First-principles data

At the PBEsol level, monoclinic CrPS<sub>2</sub> (space group C2/m, No. 12) (remark: doubtful: it relaxed to a cell whose proportions differ from the given one's by over 8%) shows a v<sub>L</sub> (polycrystal) of 5.501 km/s, a transverse elastic wave velocity in the polycrystal of 2.764 km/s and an elastic Debye temperature θ<sub>D</sub> of 356.8 K. According to r2SCAN, Fe7Co (space group Pmmm) has a v<sub>L</sub> (polycrystal) of 5.940 km/s, a transverse elastic wave velocity in the polycrystal of 3.101 km/s and an elastic Debye temperature θ<sub>D</sub> of 456.2 K. According to MACE-MPA-0 (machine-learned potential), cubic Ti<sub>6</sub>GeSb (space group Pm-3, No. 200) has a v<sub>L</sub> (polycrystal) of 5.682 km/s, a transverse elastic wave velocity in the polycrystal of 2.981 km/s and an elastic Debye temperature θ<sub>D</sub> of 389.2 K. At the PET-OMAD-S (machine-learned potential) level, cubic Ca<sub>2</sub>ZnWO<sub>6</sub> (space group Fm-3m, No. 225) shows a v<sub>L</sub> (polycrystal) of 6.106 km/s, a transverse elastic wave velocity in the polycrystal of 2.927 km/s and an elastic Debye temperature θ<sub>D</sub> of 428.2 K. At the PET-OMat-S (machine-learned potential) level, cubic Sn<sub>3</sub>P<sub>4</sub> (space group P-43m, No. 215) (using the Ge<sub>3</sub>P<sub>4</sub> cell parameters) shows a v<sub>L</sub> (polycrystal) of 4.717 km/s, a transverse elastic wave velocity in the polycrystal of 2.356 km/s and an elastic Debye temperature θ<sub>D</sub> of 286.1 K. At the PET-OMat-S (machine-learned potential) level, cubic CoAu<sub>3</sub> (space group Pm-3m, No. 221) (using the CoPt<sub>3</sub> cell parameters) shows a v<sub>L</sub> (polycrystal) of 4.054 km/s, a transverse elastic wave velocity in the polycrystal of 1.578 km/s and an elastic Debye temperature θ<sub>D</sub> of 217.7 K. According to SevenNet-0 (machine-learned potential), CsCl-type PuS has a v<sub>L</sub> (polycrystal) of 3.451 km/s, a transverse elastic wave velocity in the polycrystal of 1.553 km/s and an elastic Debye temperature θ<sub>D</sub> of 188.2 K. According to PBEsol, monoclinic Mn<sub>2</sub>Mo (space group C2/m, No. 12) has a v<sub>L</sub> (polycrystal) of 6.121 km/s, a transverse elastic wave velocity in the polycrystal of 2.778 km/s and an elastic Debye temperature θ<sub>D</sub> of 403.5 K. At the PET-OMat-S (machine-learned potential) level, cubic V<sub>3</sub>GaC (space group Pm-3m, No. 221) shows a v<sub>L</sub> (polycrystal) of 6.221 km/s, a transverse elastic wave velocity in the polycrystal of 2.586 km/s and an elastic Debye temperature θ<sub>D</sub> of 374.4 K. At the PET-OMat-S (machine-learned potential) level, MoCr4In (space group F-43m) shows a v<sub>L</sub> (polycrystal) of 6.191 km/s, a transverse elastic wave velocity in the polycrystal of 3.262 km/s and an elastic Debye temperature θ<sub>D</sub> of 454.2 K. According to PBEsol, hcp Al (space group P6<sub>3</sub>/mmc, No. 194) has a v<sub>L</sub> (polycrystal) of 6.315 km/s, a transverse elastic wave velocity in the polycrystal of 2.881 km/s and an elastic Debye temperature θ<sub>D</sub> of 381.2 K. Experiment gives Al (Fm-3m) a longitudinal speed of sound of 6.42 km/s (approximate) and a transverse speed of sound of 3080 m/s (mean value). Experiment gives Al (phase not stated) a Debye temperature of 418 K (1 to 20 K, calorimetric). At the SevenNet-l3i5 (machine-learned potential) level, cubic Rb<sub>3</sub>CoH<sub>6</sub> (space group Fm-3m, No. 225) shows a v<sub>L</sub> (polycrystal) of 3.860 km/s, a transverse elastic wave velocity in the polycrystal of 2.063 km/s and an elastic Debye temperature θ<sub>D</sub> of 270.0 K.